DFT results

According to r2SCAN with HSE06 band edges, calcium-site lithium in monoclinic Ca5ZnO6 (space group C2/m) (site 4g at 0 0.34 0, in the growth that favours it most) has a defect formation energy at mid-gap of -0.42 eV.

According to DFT (r2SCAN), trigonal YbAl2Ge2 (space group P-3m1) has a heat of formation of -0.50 eV/atom.

At the DFT (r2SCAN) level, cubic Dy6Mn23 (space group Fm-3m) shows a cell volume per atom of 17.7 Å³/atom.

According to r2SCAN with HSE06 band edges, Ge on Sn's site in SnGeO4 (space group I41md) has a zero-phonon line for electron capture in charge state +1 of 2.68 eV, a reorganization energy for electron capture by the q = +1 defect of 1.01 eV, a mean phonon energy Eph for capture of an electron by the +1 charge state of 59 meV, a lower limit of the Huang-Rhys parameter for electron capture at q = +1 of 17.0, a classical nonradiative multiphonon (NMP) barrier for electron capture in charge state +1 of 0.69 eV and a peak photon energy emitted if electron capture by the +1 charge state is radiative of 1.67 eV.

At the DFT (r2SCAN) level, Pb and Pd on each other's sites in Dy2Pd2Pb (space group P4/mbm) (charge: 0) shows a formation energy of a close antisite pair of 1.34 eV.

At the hybrid DFT (HSE06) level, the (100) surface of Zn4B6O12Te (space group I-43m) (ending in half a plane of B over 2 Zn, from the bulk band edges) shows an EA of 2.33 eV.

At the DFT (r2SCAN) level, the (100) surface of CuAl (space group Pnma) (ending in Al over Cu) shows a surface energy of 1.21 J m⁻².

According to r2SCAN with HSE06 band edges, the oxygen self-interstitial in cubic Na3SbO3 (space group I-43m) (in the growth that favours it most) has a defect formation energy at mid-gap of 1.75 eV.

At the r2SCAN+rVV10 level, Sb2Se2S (space group R3m) shows a monolayer thickness excluding van der Waals radii of 6.77 angstrom, a layer strain upon isolation from the bulk of -0.3 %, a basal spacing of the crystal of 9.54 angstrom and a closest interlayer contact distance of 3.62 angstrom.

According to r2SCAN with HSE06 band edges, the hydrogen interstitial in hexagonal Na6MgS4 (space group P63mc) (in the growth that favours it most) (remark: further charges may be stable) has an E_f(q = +1, EF = E_VBM) of -0.41 eV and an E_f(q = -1, EF = E_VBM) of 4.04 eV.

According to r2SCAN+rVV10, rhombohedral Ba2PdIn (space group R3m) has a heat of formation of -0.50 eV/atom.

At the DFT (r2SCAN) level, the monoclinic Ti3Se4 (20-1) surface (space group C2/m) (terminated by Se over Se and Ti) shows a surface energy of 0.28 J m⁻².

According to DFT (r2SCAN), the (10-11) surface of YNb6Sn6 (space group P6/mmm) (ending in 2 Sn over 3 Nb) has a work function Φ of 4.33 eV.

According to DFT (r2SCAN), the tetragonal CaPd2Ge2 (101) surface (space group I4/mmm) (terminated by Ca over Pd) has a work function Φ of 2.44 eV.

At the hybrid DFT (HSE06) level, oxygen-site nitrogen paired with scandium-site silicon in cubic Sc2O3 (space group Ia-3) (remark: N_O–Si_Sc(+6) may not be converged; the host may rearrange around N_O–Si_Sc(+6)) shows a (+5/+6) level relative to the valence band maximum of 0.73 eV and a (+5/+6) level's depth below the conduction band minimum of 4.97 eV.

At the DFT (r2SCAN) level, a disordered solid solution of MgxZn1−xSiAs2 (x = 0.1) (space group I-42d) shows a heat of formation of -0.29 eV/atom.

At the r2SCAN+rVV10 level, the (110) surface of K2AuSb (space group Cmcm) (ending in half a plane of K over Sb) shows a surface energy of 0.39 J m⁻².

According to r2SCAN+rVV10, the orthorhombic Ba4P2O (001) surface (space group Cmce) (terminated by a half-occupied layer of Ba over Ba) has an out-of-plane displacement of outer barium atoms (positive away from the slab centre) of -0.44 angstrom.

According to r2SCAN with HSE06 band edges, zinc-site lithium in triclinic ordered AgCd0.5Zn1.5GaS4 (space group P1) (site 1a at 0.49 0.83 0.76) has a (-1/0) level relative to the valence band maximum of 0.13 eV and a (-1/0) level's depth below the conduction band minimum of 2.53 eV.

According to DFT (r2SCAN), the tetragonal scheelite BiVO4 (112) surface (terminated by O over O, from the bulk band edges) has an EA of 4.72 eV.

According to r2SCAN with HSE06 band edges, strontium-site lithium in tetragonal Sr3Ga2O6 (space group I4/mmm) (site 4e at 0 0 0.18, in the growth that favours it most) (remark: further charges may be stable) has an E_f(q = +1, EF = E_VBM) of 3.31 eV, an E_f(q = 0, EF = E_VBM) of 2.33 eV and an E_f(q = -1, EF = E_VBM) of 3.00 eV.

At the DFT (r2SCAN) level, the (10-14) surface plane of calcite (CaCO3) (terminated by O over CaCO, from the bulk band edges) shows an EA of 0.75 eV.

According to PBE0, aluminum-site gallium paired with aluminum-site germanium in AlN has a (-1/+1) level relative to the valence band maximum of 5.15 eV.

At the r2SCAN with HSE06 band edges level, F on S's site in TlTaS3 (space group Pnma) (site 4c at 0.25 0.25 0.79, in the growth that favours it most) shows an E_f(q = +1, EF = E_VBM) of -0.73 eV, an E_f(q = 0, EF = E_VBM) of 0.36 eV and an E_f(q = -1, EF = E_VBM) of 2.08 eV.

According to r2SCAN with HSE06 band edges, a molybdenum-site vacancy in tetragonal BaMo4O8(PO4)2 (space group I-42m) has a number of singly occupied orbitals in the +4 charge state of 0.00, a number of singly occupied orbitals in the +2 charge state of 0.00, a number of singly occupied orbitals in the +1 charge state of 1, a number of singly occupied orbitals in the 0 charge state of 0.00, a number of singly occupied orbitals in the -1 charge state of 1 and a number of singly occupied orbitals in the -2 charge state of 0.00.

At the DFT (r2SCAN) level, the (210) surface of GaAl3N4 (space group P-43m) (ending in half a plane of Al over half a plane of N, Al (out of GaAl) and 2 N, from the bulk band edges) shows an EA of 1.04 eV.

According to DFT (r2SCAN), a disordered solid solution of GaxP1−xN (x = 0.75) (space group P63mc) (remark: The cell didn't keep the structure that is given, since its atoms moved up to 1.6 Å from their sites, so its values are those of a distorted form) has a mixing enthalpy of -69.3 meV atom⁻¹, a solid-solution interaction parameter W of -0.739 eV per shared site, a calculated density of 5.32 g/cm3 and a relative volume of mixing ΔV_mix/V_Vegard of -13.9 %.

At the r2SCAN with HSE06 band edges level, an oxygen-site vacancy in dolomite-type BaTi(BO3)2 (in the growth that favours it most) (remark: further charges may be stable; The perfect crystal gains by a distortion that a defect or a carrier set off in another calculation, so it is probably unstable at 0 K, and these numbers are for the undistorted form) shows a defect formation energy at mid-gap of -1.22 eV.

At the DFT (r2SCAN) level, a neutral ruthenium-site vacancy in CsCl-type RuSi (Ru-rich) shows a defect formation energy without geometry optimisation of 2.49 eV and a change in net magnetic moment of 0.0 Bohr magnetons.

According to DFT (r2SCAN), a disordered solid solution of ZnxCu1−xO (x = 0.75) (space group P63mc) has an average zinc–oxygen nearest-neighbour (NN) separation of 1.97 angstrom and an average copper–oxygen nearest-neighbour (NN) separation of 1.97 angstrom.

At the DFT (r2SCAN) level, the orthorhombic ZnGaAlO4 (001) surface (space group Imma) (terminated by a half-occupied layer of Zn over 2 O, from the bulk band edges) shows an EA of 2.69 eV.

At the r2SCAN with HSE06 band edges level, an aluminum-site vacancy in CuPt-ordered Ga0.5Al0.5As (in the growth that favours it most) (remark: further charges may be stable) shows an E_f(q = +1, EF = E_VBM) of 2.67 eV, an E_f(q = 0, EF = E_VBM) of 3.67 eV, an E_f(q = -1, EF = E_VBM) of 3.72 eV, an E_f(q = -2, EF = E_VBM) of 4.58 eV and an E_f(q = -3, EF = E_VBM) of 5.53 eV.